Computed values

ωB97M-V/SMD//B3LYP-D4 predicts that the aqueous cleavage of the Si-O bond of Si(OH)3-OAs(OH)2 (a cluster model of arsenic-doped oxide) by water (helped by NH3) (3 further explicit waters, etchant at 1 mol/L, associative path) (remark: this method missed its lab check) has an electronic energy of the pre-reaction complex with respect to the separated reactants of -54.7 kJ mol⁻¹, an electronic energy of the first transition state (Si–O bond formation with hydrogen transfer) with respect to the isolated reactants of -19.2 kJ mol⁻¹, an E$_{elec}$ rel. to isolated reactants (INT, adduct) of -44.0 kJ mol⁻¹, a ΔE$_{elec}$ of the Si–O bond-breaking transition state TS2 vs. separated reactants of -35.3 kJ mol⁻¹ and an E$_{el}$(product complex) − E$_{el}$(separated reactants) of -59.2 kJ mol⁻¹.
DD-RSH-CAM gives substitutional silver on the germanium site in cristobalite-like germanium diselenide (I-42d) (remark: this charge state isn't settled) a shortest Ag–Se separation, defect charge 0 of 2.52 Å, an off-center distance of the Ag dopant, charge state 0 of 1.87 Å, a shortest Ag–Se separation, defect charge -1 of 2.51 Å, an off-center distance of the Ag dopant, charge state -1 of 1.73 Å, a shortest Ag–Se separation, defect charge -2 of 2.58 Å and an off-center distance of the Ag dopant, charge state -2 of 0.03 Å.
r2SCAN predicts that a lanthanum–carbon defect pair (La$_{Hf}$–C$_{O}$) in monoclinic hafnium dioxide (P2$_1$/c) (charge +3, on the O site with 3 Hf at 2.04 to 2.14 Å) (remark: such values missed their lab check, which had only other elements; the frozen core may make Hf's shifts 10 to 20% too large) has an initial-state Hf 4f core-level binding energy shift relative to the pristine crystal for an atom 2.5 Å from the defect center of 0.58 eV and an initial-state Hf 4f core-level binding energy shift relative to the pristine crystal for an atom 2.6 Å from the defect center of 0.69 eV.
DD-PBE0 on HSE06 geometries predicts that a defect pair of substitutional vanadium on the silicon site and substitutional sulfur on the carbon site in 4H-silicon carbide (P6$_3$mc) (4H polytype, charge 0, spin 3/2, on the quasi-cubic site of C and the quasi-cubic site of Si, about Cs symmetry, nucleus: S with 3 Si at 2.17 Å and 1 V at 2.30 Å, part of the defect, 2.3 Å from the atom with the most spin) (remark: the isotropic part lacks core polarization) has an isotropic hyperfine parameter a for ³³S of -8.57 MHz and a ³³S anisotropic hf interaction constant b (A$_{parallel}$ = a$_{iso}$ + 2b) of -0.20 MHz.
HSE06 on r2SCAN+rVV10 geometries predicts that substitutionally doped TiO$_2$ (α-PbO$_2$ prototype, 16 formula units) with W occupying 1 of the Ti sites and N occupying 2 of the O sites (lowest arrangement found, stress-free) (remark: the same calculation in r2SCAN+rVV10 missed its lab check; these methods wrongly put other TiO2 phases below rutile; the α-PbO2-type cell's phonons weren't tested) has a ΔE$_{tot}$ w.r.t. the rutile-type phase of 1.0 meV per formula unit.
r2SCAN on r2SCAN+rVV10 geometries gives the adsorbed product of the step N-Si(SiCl3)Cl2* + H → N-Si(SiCl3)Cl* + HCl (earlier: Si2Cl6 binds at N-H and loses Cl as HCl; SiCl3 = trichlorosilyl) on Si$_3$N$_4$(0001) (β phase, NH$_2$: 6.0 nm⁻², NH: 6.0 nm⁻²) (coverage 0.67 per nm²) (remark: the product may have lower forms) a ΔE$_{vac}$ (adsorbate-covered minus adsorbate-free surface) of 0.78 eV.
ωB97M-V//r2SCAN+rVV10 predicts that the reaction Hf* + 4 F* + 3 HNMe2(g) → Hf vacancy + HfF(NMe2)3(g) + 3 HF(g) at a top Hf atom (originally bonded to 6 F; already out on the surface, 6.3 Å from its lattice site) on fluorine-terminated m-HfO$_2$(-111) with a F surface density of 18.3 nm⁻² (in a rebuilt form of the surface, 1.31 nm² cell) (remark: r2SCAN+rVV10 missed its lab check on which materials etch; the last uptake includes an O atom's return to its site; the surface has many rebuilt forms, and lower ones may exist; the surface is metastable, as it has a lower form) has an overall ΔE per removed atom of 6.02 eV.
DD-RSH-CAM predicts that substitutional germanium on the tellurium site in BiSbTe$_3$ (P2/m) (an ordered alloy, on the 2n site with 1 Sb + 2 Bi neighbours at a mean 3.04 Å) (remark: a further charge may be stable; this method missed its lab check) has a most positive stable charge of 0.00 e and a lowest charge state that is stable of -2 e.